orthorhombic RbCeGa8 in Cmmm by PBEsol -> base-10 logarithm of the Kondo temperature in K 0.3, P(4f⁰) for Ce (Kondo model) 1 %, 4f hybridization strength averaged over the 3 eV below the Fermi level 62 meV
tetragonal K2MnCrO4 in I-4 by PBE -> calculated band gap 0.87 eV
monoclinic NaRe3O2N4 in C2/c by r²SCAN -> volume per atom 12.7 Å³/atom
orthorhombic TaO2Cl2 in Cccm by r2SCAN+rVV10 -> magnetic moment per atom 0.00 μB per atom
NaMnO2 in Pmmn by r2SCAN+U+rVV10 -> magnetic moment per atom 0.00 μB per atom
rhombohedral ZnGaZrN3 in R3m by HSE06 -> calculated band gap 3.06 eV
rhombohedral KLuO2 in R-3m by r²SCAN -> volume per atom 15.3 Å³/atom
orthorhombic Ac2S3 in Pnma by HSE06 -> calculated minimum vertical gap between the valence and conduction bands 2.11 eV
trigonal Rb2AgCrCl6 in P-3m1 by r2SCAN+U -> largest atomic magnetic moment 2.77 Bohr magnetons, magnetisation μ_0M 0.00 T, ferromagnetic stabilization energy relative to the lowest competing magnetic order -1 meV per magnetic atom
triclinic Li11P2S9Cl3 in P1 by r2SCAN+rVV10 -> volume per atom 18.8 Å³/atom
Sc2C in P-3m1 by r²SCAN -> volume per atom 18.1 Å³/atom
LiSrBi in Pnma by HSEsol -> volume per atom 28.0 Å³/atom